Simulation summary

At the r2SCAN+rVV10 level, monoclinic La6AsTe3S2(1 0 -1) surface (C2/m) (outermost layer 3 La, subsurface AsTe3S2) shows an outer atoms move out from slab middle (La) of -0.22 Å.
At the r2SCAN meta-GGA level, orthorhombic KMgPO4·H2O(0 1 0) surface (Pmn2_1) (outermost layer K, subsurface O) shows an outer atoms move out from slab middle (K) of -0.32 Å.
At the r2SCAN meta-GGA level, tetragonal AgBSe2(1 1 0) surface (I-42d) (outermost layer Se, subsurface AgB) shows an outer atoms move out from slab middle (Se) of 0.36 Å.
At the r2SCAN meta-GGA level, the (101) surface of CaZnF4 (I41/a) (ending in F over Ca) shows an outer atoms move out from slab middle (F) of 0.12 Å.
At the r2SCAN meta-GGA level, rhombohedral Zr5CN4(10-110) surface (R-3m) (outermost layer Zr5CN4, subsurface Zr5CN4) shows an outer atoms move out from slab middle (N) of 0.02 Å and an outer atoms move out from slab middle (C) of 0.06 Å.
According to r2SCAN+rVV10, orthorhombic BaSrMnSe3(1 0 0) surface (Pnma) (outermost layer Ba, subsurface Se) has an outer atoms move out from slab middle (Ba) of -0.36 Å.
According to r2SCAN+rVV10, triclinic C18H20Cu2I2N2O4S2(1 -1 1) surface (P-1) (outermost layer half a plane of H2I2, subsurface H) has an outer atoms move out from slab middle (H) of 0.07 Å and an outer atoms move out from slab middle (I) of -0.13 Å.
At the r2SCAN meta-GGA level, rock salt cerium nitride(1 1 1) surface (outermost layer half a plane of Ce, subsurface N) shows an outer atoms move out from slab middle (Ce) of -0.21 Å.
At the r2SCAN meta-GGA level, tetragonal KV4O8(1 1 0) surface (I4/m) (outermost layer half a plane of K, subsurface O) shows an outer atoms move out from slab middle (K) of -0.33 Å.
According to r2SCAN+rVV10, triclinic C6H12Ga4O18P6(0 1 0) surface (P-1) (outermost layer Ga, subsurface O) has an outer atoms move out from slab middle (Ga) of -0.85 Å.
At the r2SCAN meta-GGA level, CsCl-type LaMg(1 1 0) surface (outermost layer LaMg, subsurface LaMg) shows an outer atoms move out from slab middle (Mg) of -0.17 Å and an outer atoms move out from slab middle (La) of 0.00 Å.
According to r2SCAN+rVV10, the (0 0 1) facet of orthorhombic cesium tetrabromoaluminate (CsAlBr4) (Pnma) (outermost layer Br, subsurface Br and CsBr2) has an outer atoms move out from slab middle (Br) of 0.11 Å.
At the r2SCAN meta-GGA level, monoclinic Ca3Al2N4(1 0 0) surface (P2_1/c) (outermost layer Ca, subsurface N) shows an outer atoms move out from slab middle (Ca) of -0.11 Å.
According to r2SCAN meta-GGA, tetragonal Ba2Mn2OSe2F2(1 0 3) surface (I4/mmm) (outermost layer half a plane of MnO, subsurface Se) has an outer atoms move out from slab middle (Mn) of -0.37 Å and an outer atoms move out from slab middle (O) of -0.39 Å.
According to r2SCAN meta-GGA, the (001) surface of Bi2S6O21 (P-1) (ending in O over O and S) has an outer atoms move out from slab middle (O) of -0.03 Å.
At the r2SCAN meta-GGA level, tetragonal CaNiSiN(0 0 1) surface (P4/nmm) (outermost layer CaN, subsurface Si) shows an outer atoms move out from slab middle (N) of 0.00 Å and an outer atoms move out from slab middle (Ca) of -0.03 Å.
At the r2SCAN meta-GGA level, hexagonal Ba3(BO3)As(11-24) surface (P6_3/mmc) (outermost layer BaO, subsurface BaBOAs) shows an outer atoms move out from slab middle (Ba) of -0.10 Å and an outer atoms move out from slab middle (O) of 0.11 Å.
According to r2SCAN meta-GGA, AuBe5-type ZrCu5(1 0 0) surface (outermost layer half a plane of Cu, subsurface 2 Cu) has an outer atoms move out from slab middle (Cu) of -0.42 Å.
At the r2SCAN meta-GGA level, the (110) surface of A15 V3Si (Pm-3n) (ending in half a plane of V over V and Si) shows an outer atoms move out from slab middle (V) of -0.23 Å.
At the r2SCAN+rVV10 level, the (10-1) surface of Cs3AlP2 (P21/c) (ending in Cs over Cs and 2 Cs) shows an outer atoms move out from slab middle (Cs) of -0.07 Å.
At the r2SCAN meta-GGA level, hexagonal La5RuPb3(10-10) surface (P6_3/mcm) (outermost layer Pb, subsurface La) shows an outer atoms move out from slab middle (Pb) of -0.19 Å.
According to r2SCAN meta-GGA, monoclinic CaHfSiO5(1 1 0) surface (C2/c) (outermost layer O, subsurface CaSiO, O and O) has an outer atoms move out from slab middle (O) of -0.15 Å.
At the r2SCAN meta-GGA level, the (103) surface of HoPd2Ge2 (I4/mmm) (ending in Pd over Ge) shows an outer atoms move out from slab middle (Pd) of -0.43 Å.
According to r2SCAN+rVV10, orthorhombic Y3InO(0 1 0) surface (Ama2) (outermost layer In, subsurface 3 Y) has an outer atoms move out from slab middle (In) of -0.40 Å.